At the HSE06 level, NbCuSn (P63/mmc) shows a density of states within about 0.2 eV of the Fermi level of 0.690 states/eV per atom.

At the SevenNet-0 (machine-learned potential) level, Au2 Ge2 La1 Zr1 (P3̄m1) shows a bulk modulus of 98 GPa.

According to r²SCANh, As5 Ga2 In3 (Imm2) (constrained to the In₃Ga₂P₅ lattice) has a computed smallest direct gap of 1.419 eV.

According to revTPSS, Cu1 In2 P1 Se2 (I4̄m2) (pressure: 8 GPa) has a computed band gap of 0.17 eV.

According to r2SCAN, Ga1 Sr1 Zn3 (I4mm) has a resistivity times mean free path, ρλ (along c) of 13.01 10⁻¹⁶ Ω m².

At the HSE06 level, In2 O3 (C2/m) shows a computed smallest direct gap of 2.594 eV. Experiment gives In2 O3 (Ia-3) a band gap of 2.6 eV.

At the OFR2 level, Ag1 Mo1 Pt1 (I4mm) shows a volume of 15.6 Å³ per atom.

At the PET-OMat-S (machine-learned potential) level, Co1 Fe2 Pt6 Zr3 (C2/m) shows a volume of 15.6 Å³ per atom.